Compound  System  Theory  Remark  Result
amorphous In-Zn oxide (In:Zn = 2:1)  H atom (neighbours In at 1.90 Å (which has 3 O), In at 2.00 Å (5 O); nearest O at 2.80 and 2.85 Å) at an O vacancy holding one H (charge 0; as H on metal; the missing O was bonded to 3 In; nearest metals In at 1.8 Å, In at 2.3 Å, In at 2.3 Å, Zn at 3.1 Å and In at 3.5 Å)  LAK on r2SCAN geometries  not checked against measurements; a learned potential made the glass; it may ionize in a larger cell; this form is never the stable one in HSE06  isotropic ¹H hyperfine coupling 211 MHz; principal ¹H hyperfine value (smallest in size) 206 MHz; principal ¹H hyperfine value (middle in size) 207 MHz; principal ¹H hyperfine value (largest in size) 220 MHz
amorphous gallium-zinc oxide (2:1 Ga:Zn)  H atom (neighbours Ga at 1.69 Å (which has 3 O), Ga at 1.74 Å (3 O); nearest O at 2.60 and 2.63 Å) at an O vacancy holding one H (charge 0; as H on metal; the missing O was bonded to 2 Ga and 1 Zn; nearest metals Ga at 1.8 Å, Ga at 1.8 Å, Zn at 2.2 Å, Ga at 3.0 Å and Zn at 3.1 Å)  LAK on r2SCAN geometries  not checked against measurements; a learned potential made the glass; this form is never the stable one in HSE06  isotropic ¹H hyperfine coupling 1.3 MHz; principal ¹H hyperfine value (smallest in size) 0.2 MHz; principal ¹H hyperfine value (middle in size) 0.3 MHz; principal ¹H hyperfine value (largest in size) 3.2 MHz
amorphous In-Ga-Zn-O (In:Ga:Zn = 2:3:1)  H atom (neighbours Ga at 1.57 Å (which has 3 O); nearest O at 2.49 and 2.64 Å) at an O vacancy with one H 6.0 Å away (charge 0; as H on metal; the missing O was bonded to 1 In and 2 Ga; the metals nearest to the vacant site are In at 2.0 Å, Zn at 2.2 Å, Ga at 2.5 Å, Ga at 3.0 Å and In at 3.1 Å)  LAK on r2SCAN geometries  not checked against measurements; a learned potential made the glass; this form is never the stable one in HSE06  isotropic ¹H hyperfine coupling 3.7 MHz; principal ¹H hyperfine value (smallest in size) 2.9 MHz; principal ¹H hyperfine value (middle in size) 3.1 MHz; principal ¹H hyperfine value (largest in size) 5.1 MHz
amorphous In-Ga-Zn oxide (In:Ga:Zn = 1:1:2)  H atom (neighbours Zn at 1.63 Å (which has 2 O), Ga at 1.77 Å (4 O); nearest O at 2.38 and 2.54 Å) at an O vacancy with one H 2.1 Å away (charge 0; as H on metal; the missing O was bonded to 1 In, 1 Ga and 2 Zn; the metals nearest to the vacant site are Zn at 1.6 Å, Zn at 1.9 Å, In at 2.2 Å, Ga at 3.0 Å and Ga at 3.5 Å)  HSE06 on r2SCAN geometries  not checked against measurements; a learned potential made the glass; it may ionize in a larger cell; this form is never the stable one in HSE06  isotropic ¹H hyperfine coupling 78.6 MHz; principal ¹H hyperfine value (smallest in size) 75.4 MHz; principal ¹H hyperfine value (middle in size) 75.7 MHz; principal ¹H hyperfine value (largest in size) 84.6 MHz
amorphous In-Ga-Zn-O (In:Ga:Zn = 2:1:1)  H that isn't a hydroxyl's at an O vacancy holding one H (charge 0; with one electron trapped on metals)  HSE06 on r2SCAN geometries  not checked against measurements; a learned potential made the glass; such forms are almost never the stable ones; some sites may ionize in a larger cell; some sites ionize in HSE06; some sites have a separate and much higher structure than the next lower charge's  isotropic ¹H hyperfine coupling (mean over 12 sites) 82 MHz; isotropic ¹H hyperfine coupling (lowest of 12 sites) 6.0 MHz; isotropic ¹H hyperfine coupling (highest of 12 sites) 217 MHz; scatter (1σ) of the isotropic ¹H hyperfine coupling (over 12 sites) 75 MHz
amorphous In-Ga-Zn-O (In:Ga:Zn = 1:3:6)  H atom (neighbours Ga at 1.59 Å (which has 3 O), Zn at 1.72 Å (4 O); nearest O at 2.29 and 2.48 Å) at an O vacancy with one H 4.0 Å away (charge 0; as H on metal; the missing O was bonded to 1 Ga and 3 Zn; the metals nearest to the vacant site are Zn at 1.6 Å, Zn at 1.7 Å, Zn at 1.8 Å, Zn at 3.5 Å and Zn at 3.5 Å)  HSE06 on r2SCAN geometries  not checked against measurements; a learned potential made the glass; this form is never the stable one in HSE06  isotropic ¹H hyperfine coupling 13.2 MHz; principal ¹H hyperfine value (smallest in size) 11.8 MHz; principal ¹H hyperfine value (middle in size) 12.0 MHz; principal ¹H hyperfine value (largest in size) 15.9 MHz
amorphous Ga-Zn oxide (Ga:Zn = 1:5)  H atom (neighbours Zn at 1.67 Å (which has 3 O), Zn at 1.74 Å (3 O); nearest O at 2.90 and 2.92 Å) at an O vacancy holding one H (charge 0; as H on metal; the missing O was bonded to 1 Ga and 2 Zn; nearest metals Zn at 1.8 Å, Zn at 2.1 Å, Zn at 2.7 Å, Ga at 2.7 Å and Zn at 2.8 Å)  HSE06 on r2SCAN geometries  not checked against measurements; a learned potential made the glass; this form is never the stable one in HSE06  isotropic ¹H hyperfine coupling 5.7 MHz; principal ¹H hyperfine value (smallest in size) 4.6 MHz; principal ¹H hyperfine value (middle in size) 5.2 MHz; principal ¹H hyperfine value (largest in size) 7.3 MHz
amorphous In-Ga-Zn-O (In:Ga:Zn = 1:1:4)  H atom (neighbours Zn at 1.57 Å (which has 3 O), In at 1.95 Å (4 O); nearest O at 2.34 and 2.54 Å) at an O vacancy with one H 3.6 Å away (charge 0; as H on metal; the missing O was bonded to 2 In and 2 Zn; the metals nearest to the vacant site are In at 1.9 Å, In at 2.2 Å, Zn at 2.3 Å, Zn at 2.5 Å and In at 3.5 Å)  HSE06 on r2SCAN geometries  not checked against measurements; a learned potential made the glass; it may ionize in a larger cell; this form is never the stable one in HSE06  isotropic ¹H hyperfine coupling 5.0 MHz; principal ¹H hyperfine value (smallest in size) 3.5 MHz; principal ¹H hyperfine value (middle in size) 4.2 MHz; principal ¹H hyperfine value (largest in size) 7.4 MHz
amorphous InGaZnO4 of low density (4.75 g/cm³)  H atom (nearest O at 0.973 and 2.36 Å; its O has Ga at 2.07 Å (which has 5 O), Zn at 2.15 Å (4 O), In at 2.32 Å (5 O)) at interstitial H (charge 0; as a hydroxyl; nearest metals Ga at 2.4 Å, Zn at 2.6 Å, In at 2.7 Å, Ga at 3.2 Å and Zn at 3.2 Å)  LAK on r2SCAN geometries  not checked against measurements; a learned potential made the glass; it may ionize in a larger cell  isotropic ¹H hyperfine coupling 0.2 MHz; principal ¹H hyperfine value (smallest in size) -0.7 MHz; principal ¹H hyperfine value (middle in size) -1.0 MHz; principal ¹H hyperfine value (largest in size) 2.3 MHz
amorphous indium-gallium oxide (1:1 In:Ga)  H atom (neighbours Ga at 1.60 Å (which has 3 O); nearest O at 2.67 and 2.68 Å) at an O vacancy holding one H (charge 0; as H on metal; the missing O was bonded to 1 In and 2 Ga; nearest metals Ga at 2.0 Å, Ga at 2.3 Å, In at 2.4 Å, In at 2.7 Å and In at 3.5 Å)  LAK on r2SCAN geometries  not checked against measurements; a learned potential made the glass; this form is never the stable one in HSE06  isotropic ¹H hyperfine coupling 49.9 MHz; principal ¹H hyperfine value (smallest in size) 45.3 MHz; principal ¹H hyperfine value (middle in size) 46.7 MHz; principal ¹H hyperfine value (largest in size) 57.9 MHz